DFT results

- NbPdSi (Pnma): DFT-LDA E_f -0.77 eV atom⁻¹
- AuBiSb (C2): r2SCAN+rVV10 total magnetic moment per atom 0.00 μ_B/atom
- HfTaV4 (F-43m): r2SCAN meta-GGA E_f -0.02 eV atom⁻¹
- cubic Tb₄Rh₇Sb₆ (No. 229): r2SCAN+rVV10 density 10.48 g cm⁻³, energy relative to the most stable decomposition products -42 meV/atom, total DOS at the Fermi energy 0.47 per eV per atom
- tetragonal Y₃Ge₆N₁₁ (No. 100): HSE06 hybrid DFT total magnetic moment per atom 0.00 μ_B/atom
- orthorhombic La₃InTe₂ (No. 71): r2SCAN+rVV10 atomic volume 34.4 Å3/atom
- orthorhombic NbW (No. 65): r2SCAN meta-GGA E_f -0.04 eV atom⁻¹
- monoclinic NiSi₃ (No. 11): r2SCAN meta-GGA calculated band gap 0.00 eV
- alpha-LiPrW₂O₈: r2SCAN meta-GGA (remark: 4f levels left out) calculated band gap 3.96 eV
- Ni3Cu4Zn (C2/m): r2SCAN meta-GGA (remark: the magnetic order is undecided) maximum magnetic moment on an individual atom 0.30 μB, volume magnetization μ_0M 0.00 T, magnitude of the spin polarization at the Fermi level 0.00 %, energy of the lowest non-ferromagnetic order relative to the ferromagnetic state -1 meV per magnetic atom
- trigonal BaSr₂O₃ (No. 164), (101̄2) slab: r2SCAN meta-GGA surface energy per unit area 0.52 J/m2
- rhombohedral La₃Pd₄ (No. 148): r2SCAN+rVV10 density 8.66 g cm⁻³, energy relative to the most stable decomposition products 6 meV/atom, E_coh 5.19 eV atom⁻¹, total DOS at the Fermi energy 0.59 per eV per atom